DFT results

When Be_C in 4H-SiC (4H polytype, charge -1, spin 1/2, on the quasi-cubic site of C, about Cs symmetry, nucleus: Si with 3 C at 1.88 to 1.92 Å and 1 Be at 2.02 Å, 2.02 Å from the atom with the most spin, mean of 2 alike) is calculated with hybrid DFT (HSE06) (remark: the isotropic part lacks core polarization), the isotropic hyperfine constant a(²⁹Si) is -158 MHz and the ²⁹Si dipolar hyperfine coupling T (A∥ = a_iso + 2T) is -29.6 MHz.